First-principles data

According to HSE06 hybrid DFT, K on Al's site in luzonite Ga3AlAs4 (P-43m) (an ordered alloy) has a d_min(K–As), q = -2 of 2.89 Å and a potassium displacement from the lattice site in the -2 charge state of 0.89 Å.